Task: estimate the r2SCAN result for Ta7Os2Sn intermetallic in R-3m.
Answer: magnetic moment 0.0 μB per atom

Task: estimate the r2SCAN result for SrCoFeO4 in Cc.
Answer: volume 14 Å³ per atom

Q: What does r2SCAN+U+rVV10 give for chromium vanadium oxide (Cr2VO6) in P4_2/mnm?
A: The volume is 10 Å³ per atom.

Task: estimate the HSE06 result for lithium zinc thiophosphate in P-42c.
Answer: calculated least direct gap 4.12 eV

Q: What does PBE give for calcium rhenium ruthenium boride (CaRe2Ru2B4) in P-4?
A: The formation energy is -0.3 eV per atom.

Task: estimate the r2SCAN result for potassium bismuth telluride (KBiTe2) in R-3m.
Answer: electron effective mass 0.19 electron masses

Q: What does PBE give for lithium palladium oxide (Li2PdO3) in C2/m?
A: The magnetic moment is 0.0 μB per atom.

Q: What does r2SCAN+rVV10 give for As3 Cu3 La4 Sb5 in Pmm2?
A: The formation energy is -0.9 eV per atom.